Computed values

We ran DFT (r2SCAN) on cubic SrTiO3 (Pm-3m) containing 1.0×10²¹ cm⁻³ substitutional F on O sites (2.08% site fraction) (non-SOC calculation, ordered array of neutral impurities, host at its undoped r2SCAN lattice constants) (remark: the same calculation in HSE06 missed its lab check; forms that distort the whole host were lower) and found that its optical mass m_opt of the unperturbed host bands filled to the same electron concentration is 0.737 m_0 and its unscreened plasma energy Ep for an equal density of conduction electrons in the frozen band structure of the undoped crystal is 1.40 eV.